Computed values

Crystal; Space group; Functional; Lattice constant a [Å]; Lattice constant b [Å]; Lattice constant c [Å]
Mn3FeGe2O8; Imma; PBE+U; 6.066; 12.22; 8.856